Si28B6P4O75 glass (a borophosphosilicate with Si, B and P in the atomic proportions 14:3:2), reaction P-O + HF → P-F + H-O of one molecule with one P-O bond, at a representative 1.56 Å P–O bond, attacked P coordinated by 4 O, leaving O by 1 P and 1 Si, P–O–Si angle 151°
functional: rev-vdW-DF2 on r2SCAN+rVV10 geometries
remark: barely checked against measurements; the glass is a bond-switching model; other bonds change too; probably about 0.2 eV too low, to judge by coupled cluster on molecules; the highest of 3 saddles; the H passes by way of another atom; a higher saddle may lie on the way
ETS (vs. free gas + empty glass): 0.89 eV
barrier to reaction from the molecule's energetically most favourable state beside the bond: 1.35 eV

clean Si(001)-(2×1) under −1.5% biaxial strain, reaction In (second layer) + Si (top layer) → In (top layer) + Si (second layer) (direct exchange between the top two layers; the two bonded atoms swap places directly, with no adatom or vacancy to help), 2.29 nm² simulation cell
functional: r2SCAN+rVV10
remark: the surface rearranged as it relaxed
ZPVE correction to the activation barrier: -0.04 eV